{"formula": "wurtzite-derived Mg2SbN3", "xc": "r2SCAN", "crystal density [g/cm^3]": 4.35, "energy above the convex hull of competing phases [meV per atom]": -14, "energy of cohesion [eV/atom]": 3.92}
{"formula": "CeOsGe", "sg": "P4/nmm, no. 129", "xc": "r2SCAN", "crystal density [g/cm^3]": 10.59, "energy above the convex hull of competing phases [meV per atom]": 52, "energy of cohesion [eV/atom]": 5.87, "density of states at the Fermi energy [per eV per atom]": 1.02}
{"formula": "Sr3CrO5", "sg": "Pmmm, no. 47", "xc": "r²SCAN+U", "crystal density [g/cm^3]": 5.24, "energy above the convex hull of competing phases [meV per atom]": 9, "density of states at the Fermi energy [per eV per atom]": 0.14}
{"formula": "Cs3NiO2(O2)2", "sg": "C2/c", "xc": "r²SCAN+U", "crystal density [g/cm^3]": 4.04}
{"formula": "PtCu2Te", "sg": "I-4, no. 82", "xc": "r2SCAN", "crystal density [g/cm^3]": 10.92, "energy above the convex hull of competing phases [meV per atom]": 273, "energy of cohesion [eV/atom]": 3.90, "density of states at the Fermi energy [per eV per atom]": 0.35}
{"formula": "SrAg5", "sg": "P6/mmm", "expt.": "density 8.16 g/cm³ (hexagonal)", "xc": "PBE", "crystal density [g/cm^3]": 7.77, "energy above the convex hull of competing phases [meV per atom]": -32, "energy of cohesion [eV/atom]": 2.57, "density of states at the Fermi energy [per eV per atom]": 0.39}
{"formula": "LaMnSiF", "sg": "P4/nmm, no. 129", "xc": "r²SCAN+rVV10", "crystal density [g/cm^3]": 5.55, "energy of cohesion [eV/atom]": 5.28, "density of states at the Fermi energy [per eV per atom]": 0.089}
{"formula": "Li2CaGe", "sg": "Fm-3m, no. 225", "xc": "r2SCAN", "crystal density [g/cm^3]": 2.94, "energy above the convex hull of competing phases [meV per atom]": 29, "energy of cohesion [eV/atom]": 2.77}
{"formula": "WMn2FeP4", "sg": "Cc, no. 9", "xc": "r2SCAN", "crystal density [g/cm^3]": 7.33, "energy above the convex hull of competing phases [meV per atom]": 79, "energy of cohesion [eV/atom]": 4.51, "density of states at the Fermi energy [per eV per atom]": 0.31}
{"formula": "MnNi5Pd2", "sg": "Immm, no. 71", "xc": "PBE", "crystal density [g/cm^3]": 9.38, "energy above the convex hull of competing phases [meV per atom]": 86, "energy of cohesion [eV/atom]": 4.40, "density of states at the Fermi energy [per eV per atom]": 1.06}
{"formula": "AlHSe", "sg": "P212121, no. 19", "xc": "r²SCAN+rVV10", "crystal density [g/cm^3]": 3.62, "energy above the convex hull of competing phases [meV per atom]": 15, "energy of cohesion [eV/atom]": 3.50}
{"formula": "ZrIrSn", "sg": "P-62c, no. 190", "xc": "r2SCAN", "crystal density [g/cm^3]": 11.59, "energy above the convex hull of competing phases [meV per atom]": -163, "energy of cohesion [eV/atom]": 6.19, "density of states at the Fermi energy [per eV per atom]": 0.42}